Simulation summary

[r2SCAN+rVV10] MnSn2O2Cl2 (space group C2/m) (remark: not the ground state): mean spacing of the layers = 6.478 Å
[r2SCAN+D3(BJ)] Sn3NbS8 (space group No. 12): mean spacing of the layers = 5.862 Å
[HSE06+D3] ZrSnS3Se (space group Cm): mean spacing of the layers = 6.147 Å
[HSE06+D3] ordered Hf0.4Zr0.6Se2 (space group No. 12): mean spacing of the layers = 6.319 Å
[r2SCAN+D3(BJ)] Mo3Ta2S10 (space group No. 8): mean spacing of the layers = 6.030 Å
[r2SCAN+D3(BJ)] SnVHfS6 (space group No. 8): mean spacing of the layers = 5.806 Å
[r2SCAN+D3(BJ)] Nb2PdTe6 (space group No. 12): mean spacing of the layers = 6.732 Å
[r2SCAN+D3(BJ)] Pt3Ti2S5Se5 (space group No. 8): mean spacing of the layers = 5.717 Å
[r2SCAN+rVV10] W2NbS3Te3 (space group No. 8): mean spacing of the layers = 6.794 Å
[r2SCAN+rVV10] Pt3SSe2Te3 (space group No. 8): mean spacing of the layers = 5.115 Å
[r2SCAN+D3(BJ)] CoTaTe2 (space group No. 14): mean spacing of the layers = 7.379 Å
[HSE06+D3] copper metagermanate (CuGeO3) (space group No. 12) (remark: not the ground state): mean spacing of the layers = 6.869 Å